Simulation summary

r2SCAN gives tetragonal K2NaScF6 (space group P4/mmm, tetragonal) (ordered, space group P4/mmm, 33% unlike pairs) (remark: doubtful: it includes the strain energy of another functional's geometry) a ΔE relative to the Fm-3m configuration of 95.85 meV/atom. SCAN gives tetragonal BaPbSn2O6 (space group P4/mmm, tetragonal) (ordered, space group P4/mmm, 33% unlike pairs) (remark: doubtful: it includes the strain energy of another functional's geometry) a ΔE relative to the Fm-3m configuration of 0.954 meV/atom. WC gives tetragonal Ti6AgAu (space group P4/mmm, tetragonal) (ordered, space group P4/mmm, 33% unlike pairs) (remark: doubtful: it includes the strain energy of another functional's geometry) a ΔE relative to the Fm-3m configuration of 1.383 meV/atom. WC predicts that tetragonal SrPbTi2O6 (space group P4/mmm, tetragonal) (ordered, space group P4/mmm, 33% unlike pairs) (remark: doubtful: it includes the strain energy of another functional's geometry) has a ΔE relative to the Fm-3m configuration of 0.108 meV/atom. LDA predicts that BaSrTi2O6 (space group P4/mmm) (P4/mmm order with 33% unlike pairs) (remark: doubtful: it includes the strain energy of another functional's geometry) has a ΔE relative to the Fm-3m configuration of -7.488 meV/atom. LAK predicts that tetragonal MgPb2TeO6 (space group P4/mmm, tetragonal) (ordered, space group P4/mmm, 33% unlike pairs) (remark: doubtful: it includes the strain energy of another functional's geometry) has a ΔE relative to the Fm-3m configuration of 141.8 meV/atom. PBEsol predicts that tetragonal Ni2CuSn (space group P4/mmm, tetragonal) (ordered, space group P4/mmm, 67% unlike pairs) (remark: doubtful: it includes the strain energy of another functional's geometry) has a ΔE relative to the Fm-3m configuration of 65.67 meV/atom. HSE06 predicts that tetragonal Rb2ScAgBr6 (space group P4/mmm, tetragonal) (ordered, space group P4/mmm, 33% unlike pairs) (remark: doubtful: it includes the strain energy of another functional's geometry) has a ΔE relative to the Fm-3m configuration of 54.62 meV/atom.